Simulation summary

adsorbed CH3CH(CH3)NH2 → adsorbed CH3CH(CH3)NH + adsorbed H on θ-CuAl2(101) with Al/Cu termination; rev-vdW-DF2; dTS(N-H), breaking bond 1.67 Å; absolute value of the transition-state imaginary frequency, frozen slab 952 cm^-1; q_ads(TS), net Bader charge -0.71 e; E_ZPE(TS) − E_ZPE(IS) -0.25 eV
the reaction NH3* → NH2* + H* on Rh(111) precovered with 11.9 F per nm², 1.01 nm² cell; rev-vdW-DF2; dTS(N-H), breaking bond 1.54 Å; absolute value of the transition-state imaginary frequency, frozen slab 988 cm^-1; q_ads(TS), net Bader charge 0.26 e; E_ZPE(TS) − E_ZPE(IS) -0.19 eV
Hf(NH3)F2* → Hf(NH2)F2* + H* on Hf/N-terminated HfN(100); rev-vdW-DF2 (remark: the barrier may be too low, as DFT didn't follow the whole path); dTS(N-H), breaking bond 1.37 Å; absolute value of the transition-state imaginary frequency, frozen slab 1235 cm^-1; q_ads(TS), net Bader charge -0.35 e; E_ZPE(TS) − E_ZPE(IS) -0.17 eV